Computed values

r2SCAN+rVV10 predicts that Pt₂NiAg₂Cu₇ [Pmm2] has an atomic volume of 13 A^3/atom.